When Ag1 Mg1 Pt2 in P4/mmm, #123 is calculated with DFT-r2SCAN, the B$_{0}$ is 160 GPa.

When Br2 Cl4 Ti1 Tl2 in C2/m, #12 is calculated with r2SCAN+rVV10, the 3p orbital population per Cl atom (occupied states) is 5.4 and the centre of gravity of the occupied Cl 3p states with respect to the top of the valence band is -2.04 eV.

We ran r2SCAN+rVV10 on C$_{18}$H$_{16}$F$_{4}$N$_{2}$ in P$\bar{1}$, #2 and found that its computed bandgap is 3.32 eV.

We ran DFT-r2SCAN on Ni2Ga in P-3m1 and found that its imaginary part of the dielectric constant due to interband transitions at 0.5 eV is 90, its imaginary part of the dielectric constant due to interband transitions at 0.75 eV is 47, its imaginary part of the dielectric constant due to interband transitions at 1 eV is 32, its imaginary part of the dielectric constant due to interband transitions at 1.25 eV is 23, its imaginary part of the dielectric constant due to interband transitions at 1.5 eV is 21 and its imaginary part of the dielectric constant due to interband transitions at 2 eV is 14.

We ran DFT-r2SCAN on Sr3Ni4Ir2As6 in Immm and found that its ρλ figure of merit along the worst transport axis is 33.4 ×10⁻¹⁶ Ω m².

We ran DFT-r2SCAN on Au1 La2 Ru1 in Amm2, #38 and found that its density of states at the Fermi level with spin-orbit coupling is 0.51 per eV per atom.

When F6 Ga1 In1 K2 in R$\bar{3}$, #148 is calculated with DFT-r2SCAN, the electron effective mass is 1.10 m_0.

When Cl4 I2 Rb2 Tc1 in I4/mmm, #139 is calculated with r2SCAN+rVV10 shifted to the HSE06 gap, the ordinary-ray index of refraction at a wavelength of 589 nm is 2.12 and the refractive index n$_{c}$ at 589 nm is 2.47.